Calculated properties

formula & system & functional & remark & energy of the initial state relative to the neutral dangling bond alone, H2 in the gas and a hole at the valence edge of Si0.75Ge0.25 [eV] \\
\hline
dangling bond on a Ge atom bound to three Si atoms in the vicinity of the unstrained Si0.75Ge0.25(001)–SiO2 interface & 0.5 Å into the Si0.75Ge0.25 from interface 2, total charge +1, reaction: Ge-H + H in a bond of the channel → bare Ge + H2 & HSE & one path at one site in one model; the reactants have a lower arrangement; this method missed its lab check & 0.10 \\